gaseous ZnMe(vinyl), name: methyl(vinyl)zinc by ωB97X-D3(BJ) => shortest center-to-ligand Zn-C distance 1.930 Å, largest Zn–C separation between centre and ligand 1.939 Å, ∠C–Zn–C 179 °